Computed values

compound; space group; theory; volume [Å³/atom]
HgZrF6; Fm-3m; r2SCAN; 19.9